1. diffusion of the B interstitial or interstitialcy along the Σ9 (221)[1-10] symmetric tilt grain boundary in diamond-cubic Si, defect charge 0: GGA-PBEsol (remark: not checked against measurements) segregation energy from the same defect in bulk Si (negative if bound) -0.83 eV